When the V-Pt compound V<sub>5</sub>Pt in Cmmm is calculated with r²SCAN, the lattice constant a is 4.329 Å, the lattice constant b is 12.33 Å, the lattice constant c is 3.024 Å, the density is 9.254 g/cm³ and the mean distance to the nearest neighbour is 2.520 Å.
When GaNH<sub>2</sub> in P3m1 is calculated with r²SCAN+D3(BJ), the computed smallest direct gap is 3.937 eV.
We ran GGA-PBEsol on MgCd2HgS4 in I-42m (+1% biaxial strain in the (001) plane) (remark: without LO-TO splitting) and found that its top optical phonon is 336 cm⁻¹.
When Zr<sub>3</sub>CN<sub>2</sub> in Cm is calculated with TPSS, the density of states within about 0.2 eV of the Fermi level is 0.550 states/eV per atom.
We ran MACE-MPA-0 (machine-learned potential) on Sr<sub>2</sub>As<sub>2</sub>O<sub>2</sub>Se<sub>3</sub> in C2/m and found that its energy of formation is -1.48 eV per atom.
We ran evGW0@r²SCAN on aluminum nitride (AlN) in F-43m (under uniaxial strain of -2% in the [110] direction) and found that its computed band gap is 5.11 eV. As measured, unstrained AlN (zinc blende, F-43m) has a band gap of 5.34 eV (indirect).
We ran r²SCAN on CuAgHgSnS<sub>4</sub> in I-4 (remark: without LO-TO splitting) and found that its top optical phonon is 334 cm⁻¹.
When ZnSbSe2S in P-1 is calculated with MACE-MPA-0+D3(BJ) (machine-learned potential), the energy of formation is -0.19 eV per atom.
When barium strontium silver selenide (Ba<sub>3</sub>SrAg<sub>4</sub>Se<sub>6</sub>) in Cm (biaxially strained by -1.5% in the (100) plane, cell otherwise fixed) is calculated with GGA-PBEsol, the lowest optical phonon at the zone centre (negative if imaginary) is 40.89 cm⁻¹.
We ran GGA-PBEsol on indium aluminum gallium phosphide (In<sub>2</sub>AlGa<sub>3</sub>P<sub>6</sub>) in P1 and found that its volume is 21.8 Å³ per atom.
We ran GGA-PBEsol on strontium lanthanum zirconium oxide (SrLa<sub>2</sub>ZrO<sub>6</sub>) in R3 and found that its bulk modulus is 110 GPa.
We ran GGA-PBEsol on the W-Ru-Al compound WRuAl<sub>2</sub> in I4/mmm (lattice parameters set to WRuNi<sub>2</sub> values) and found that its resistivity at 300 K is 12.0 μΩ cm.
When titanium phosphide (TiP) in Fm-3m is calculated with HISS, the density of states within about 0.2 eV of the Fermi level is 0.474 states/eV per atom and the mean Fermi velocity is 7.206 10⁵ m/s.
When Fe3NiB2 in Fmm2 is calculated with r²SCAN, the net moment is 1.23 μB per atom.
When BaCaCu<sub>2</sub>AsP in C2/m is calculated with r²SCAN+SOC, the density of states within about 0.4 eV of the Fermi level is 0.146 states/eV per atom.
We ran r²SCAN on MgZrPdGa in F-43m and found that its energy of formation is -0.60 eV per atom.
We ran SevenNet-0 (machine-learned potential) on lithium zinc gallium sulfide (LiZn<sub>2</sub>GaS<sub>4</sub>) in I-42m and found that its energy of formation is -0.92 eV per atom.
We ran r²SCAN on gallium indium phosphide (Ga<sub>5</sub>In<sub>3</sub>P<sub>8</sub>) in P3m1 and found that its mean electron mass is 0.19 electron masses.
When LaRuAs2 in R-3m is calculated with GGA-PBEsol, the lowest optical phonon at the zone centre (negative if imaginary) is 117.9 cm⁻¹.
When the Zr-Rh-Ni-Cu compound ZrRhNiCu in Pmmm (under uniaxial strain of +3% in the [001] direction) is calculated with PET-OMAD-S (machine-learned potential), the volume is 14.0 Å³ per atom.
When Sn3S2Te4 in P3m1 is calculated with rVV10, the energy of formation is -0.16 eV per atom.
When In<sub>2</sub>Al<sub>2</sub>AsBi<sub>3</sub> in R3m is calculated with GGA-PBEsol, the computed band gap is 0.00 eV.
When Zn<sub>5</sub>SeTe<sub>4</sub> in I-4m2 is calculated with Stillinger-Weber (force field), the lowest optical phonon at the zone centre (negative if imaginary) is 46.88 cm⁻¹.
When cesium indium bromide (CsIn<sub>4</sub>Br<sub>5</sub>) in I4/m (lattice parameters set to CsIn<sub>4</sub>I<sub>5</sub> values) is calculated with HISS+SOC, the computed band gap is 3.19 eV.